First-principles data

r2SCAN meta-GGA run on PdSrP (P6₃/mmc) finished: calculated density = 5.65 g/cm^3, signed distance to the hull of all other phases (positive above) = -49 meV/atom, cohesive energy per atom = 4.21 eV per atom, electronic density of states at the Fermi level N(EF) = 0.43 per eV per atom
r2SCAN meta-GGA run on Ni₂Hf₃Sc (Fmm2) finished: calculated density = 10.81 g/cm^3, signed distance to the hull of all other phases (positive above) = 81 meV/atom, cohesive energy per atom = 5.67 eV per atom, electronic density of states at the Fermi level N(EF) = 1.01 per eV per atom
r2SCAN+rVV10 run on MgLa₂O₄ (Cmce) finished: calculated density = 6.39 g/cm^3, signed distance to the hull of all other phases (positive above) = 27 meV/atom, cohesive energy per atom = 6.60 eV per atom
r2SCAN meta-GGA run on Heusler MnCo₂Sb finished: calculated density = 9.18 g/cm^3, signed distance to the hull of all other phases (positive above) = -22 meV/atom, cohesive energy per atom = 3.97 eV per atom
r2SCAN meta-GGA run on Cs4Au7Sn2 (R-3m) finished: calculated density = 8.69 g/cm^3, signed distance to the hull of all other phases (positive above) = -45 meV/atom, cohesive energy per atom = 2.98 eV per atom, electronic density of states at the Fermi level N(EF) = 0.24 per eV per atom
r2SCAN meta-GGA run on CdAcSb (P6₃/mmc) finished: calculated density = 8.26 g/cm^3, signed distance to the hull of all other phases (positive above) = 324 meV/atom, cohesive energy per atom = 3.07 eV per atom, electronic density of states at the Fermi level N(EF) = 0.28 per eV per atom
r2SCAN meta-GGA run on In₂Pd₃NiTm₂ (Pn-3m) finished: calculated density = 10.85 g/cm^3, signed distance to the hull of all other phases (positive above) = 42 meV/atom, electronic density of states at the Fermi level N(EF) = 0.50 per eV per atom
r2SCAN meta-GGA run on NbBiBa₂O₆ (Fm-3m) finished: calculated density = 7.01 g/cm^3, signed distance to the hull of all other phases (positive above) = 38 meV/atom, cohesive energy per atom = 5.66 eV per atom
r2SCAN+rVV10 run on MgCaTe₂ (R-3m) finished: calculated density = 4.59 g/cm^3, signed distance to the hull of all other phases (positive above) = 34 meV/atom, cohesive energy per atom = 3.70 eV per atom
vdW-DF-cx run on Tl₂SbF₅ (P4mm) finished: calculated density = 5.34 g/cm^3, signed distance to the hull of all other phases (positive above) = 82 meV/atom
r2SCAN meta-GGA run on YCsS₂ (P6₃/mmc) finished: calculated density = 4.08 g/cm^3, signed distance to the hull of all other phases (positive above) = -91 meV/atom, cohesive energy per atom = 4.82 eV per atom
r2SCAN+rVV10 run on Bi₂Au₃Na₂Rb (P-3m1) finished: calculated density = 7.23 g/cm^3, signed distance to the hull of all other phases (positive above) = 146 meV/atom, cohesive energy per atom = 2.68 eV per atom